Calculated properties

formula  space group  case  theory  remark  result
Cu5AgPt4 (101) surface  P4/mmm  8.1 Å thick  optPBE-vdW  doubtful: it includes the strain energy of another functional's geometry  E_surf 1.73 J/m²
VK2Br6 (111) surface  Fm-3m  5.9 Å thick  r2SCAN+SOC  doubtful: the run may have ended in a false, metastable or unconverged electronic or spin state  theoretical Eg 0.00 eV
GeAs2Te4  R-3m  Re substituting for Te (3-fold site), 1 in 16  TPSS  doubtful: it includes the strain energy of another functional's geometry  substitutional energy 1.86 eV
YLuO4  Cm  -  DFT (PBEsol)  -  average volume per atom 12.3 Å³/atom
RhNbBaAs2 (100) surface  I-4m2  6.1 Å thick  DFT (PBEsol)  -  E_vac − EF 3.53 eV
AlAu  Cmcm  In_Al center, 1/12 substitution  DFT (PBEsol)  doubtful  average DOS within approximately ±0.4 eV of the Fermi level 0.257 states/eV per atom
KRb2TeH  P4/mmm  V_H⁰ center, 40-atom simulation cell  r2SCAN meta-GGA  -  average outward displacement of the defect's nearest neighbors 0.051 Å; largest displacement magnitude among host-lattice atoms 0.100 Å
ThFe2Si2  I4/mmm  (100) surface, 6.0 Å film  DFT (PBEsol)  -  E_vac − EF 4.17 eV
BaMg3  Fm-3m  (110) surface, 5.5 Å film  DFT-LDA  doubtful  average DOS within approximately ±0.2 eV of the Fermi level 0.982 states/eV per atom
Ga4CoCa  P21/m  -  r2SCAN meta-GGA  -  lattice constant a 4.051 Å; b 6.509 Å; lattice constant c 8.043 Å
Heusler Co2MnGa  Fm-3m  -  PBEsol+DMFT  -  maximum PM-phase persistent d-shell moment 3.297 μ_B; instantaneous d-shell moment (maximum over sites) 3.507 μ_B
GaZnAg2Sc4  R-3m  -  SOGGA  doubtful: it includes the strain energy of another functional's geometry  ΔHf -0.39 eV/atom